DFT results

When an In vacancy near the interface of pseudomorphic In$_{0.5}$Ga$_{0.5}$As on InP(001) (6.7 Å inside the InP layer from interface no. 1, 4-fold P coordination) is calculated with HSE (remark: one site in one model; a metastable level; the defect moves or rebonds away from this site; this method missed its lab check), the ε$_{vert}$(+3→+2) − E$_{VBM}$(In$_{0.5}$Ga$_{0.5}$As) is 0.73 eV, the structural relaxation energy after vertical charging, q = +3 to q = +2 is 0.51 eV and the configuration coordinate displacement ΔQ for the +3/+2 transition is 9.5 amu^½ Å.
We ran HSE on a Ga vacancy near the Al$_{2}$O$_{3}$/As-terminated In$_{0.5}$Ga$_{0.5}$As(001) interface (IF 1, upper As-terminated (001) In$_{0.5}$Ga$_{0.5}$As face against Al$_{2}$O$_{3}$, depth 5.4 Å in In$_{0.5}$Ga$_{0.5}$As, NN: 4 As) (remark: one site in one model; a metastable level; the defect moves or rebonds away from this site; this method missed its lab check) and found that its ε$_{vert}$(+2→+3) − E$_{VBM}$(In$_{0.5}$Ga$_{0.5}$As) is -0.28 eV, its structural relaxation energy after vertical charging, q = +2 to q = +3 is 0.41 eV and its configuration coordinate displacement ΔQ for the +3/+2 transition is 8.8 amu^½ Å.